Ge5SSe2Te2 [R3m] by vdW-DF2 -> formation energy per atom -0.3 eV atom⁻¹